Task: estimate the r2SCAN+rVV10 with HSE06 band edges result for matlockite-type LaOBr(001) covered by Sn(100).
Answer: Schottky barrier to the conduction band 1.47 eV